Calculated properties

gaseous IrCp(CO)(PH3) (name: carbonyl(cyclopentadienyl)(phosphine)iridium) was studied in ωB97M-V without VV10//ωB97X-D3(BJ) (remark: not checked against measurements), where its rotationally averaged electronic polarisability in the static limit equals 19.4 Å^3.

Within ωB97M-V without VV10//ωB97X-D3(BJ), gaseous BCl3(AsH3) (name: (arsine)trichloroboron) (remark: not checked against measurements) is found to have a rotationally averaged electronic polarisability in the static limit of 13.5 Å^3.

Within ωB97M-V without VV10//ωB97X-D3(BJ), gaseous Zr(OtBu)2 (name: bis(tert-butoxo)zirconium) (remark: not checked against measurements; spin-contaminated) is found to have a rotationally averaged electronic polarisability in the static limit of 29.1 Å^3.

gaseous SiF2Cl (name: chlorodifluorosilyl radical) was studied in ωB97M-V without VV10//ωB97X-D3(BJ) (remark: not checked against measurements), where its rotationally averaged electronic polarisability in the static limit equals 6.06 Å^3.

gaseous Hf(O)H (name: hydridooxohafnium) was studied in ωB97M-V without VV10//ωB97X-D3(BJ) (remark: not checked against measurements), where its rotationally averaged electronic polarisability in the static limit equals 11.3 Å^3.

gaseous TaCl2(OEt) (name: dichloro(ethoxo)tantalum) was studied in ωB97M-V without VV10//ωB97X-D3(BJ) (remark: not checked against measurements; spin-contaminated), where its rotationally averaged electronic polarisability in the static limit equals 15.9 Å^3.

Within ωB97M-V without VV10//ωB97X-D3(BJ), gaseous GaH2Ph (name: dihydrido(phenyl)gallium) (remark: not checked against measurements) is found to have a rotationally averaged electronic polarisability in the static limit of 15.1 Å^3.

Within ωB97M-V without VV10//ωB97X-D3(BJ), gaseous InI2 (name: indium diiodide) (remark: not checked against measurements) is found to have a rotationally averaged electronic polarisability in the static limit of 17.9 Å^3.

Within ωB97M-V without VV10//ωB97X-D3(BJ), gaseous Rh(NMe2)2 (name: bis(dimethylamido)rhodium) (remark: not checked against measurements) is found to have a rotationally averaged electronic polarisability in the static limit of 18.8 Å^3.

Within ωB97M-V without VV10//ωB97X-D3(BJ), gaseous InMe(NH2)2 (name: diamido(methyl)indium) (remark: not checked against measurements) is found to have a rotationally averaged electronic polarisability in the static limit of 10.2 Å^3.

gaseous VO(OH)3 (name: trihydroxooxovanadium) was studied in ωB97M-V without VV10//ωB97X-D3(BJ) (remark: not checked against measurements), where its rotationally averaged electronic polarisability in the static limit equals 7.58 Å^3.

Within ωB97M-V without VV10//ωB97X-D3(BJ), gaseous La(CF3)2 (name: bis(trifluoromethyl)lanthanum) (remark: not checked against measurements) is found to have a rotationally averaged electronic polarisability in the static limit of 18.7 Å^3.

gaseous Al(OiPr)3 (name: triisopropoxoaluminium) was studied in ωB97M-V without VV10//ωB97X-D3(BJ) (remark: not checked against measurements), where its rotationally averaged electronic polarisability in the static limit equals 21.6 Å^3.

gaseous Al(O)Me (name: methyloxoaluminium) was studied in ωB97M-V without VV10//ωB97X-D3(BJ) (remark: not checked against measurements), where its rotationally averaged electronic polarisability in the static limit equals 6.69 Å^3.

Within ωB97M-V without VV10//ωB97X-D3(BJ), gaseous MnO(OH)2 (name: dihydroxooxomanganese) (remark: not checked against measurements) is found to have a rotationally averaged electronic polarisability in the static limit of 6.54 Å^3.

gaseous Ti(OtBu)2 (name: bis(tert-butoxo)titanium) was studied in ωB97M-V without VV10//ωB97X-D3(BJ) (remark: not checked against measurements), where its rotationally averaged electronic polarisability in the static limit equals 23.8 Å^3.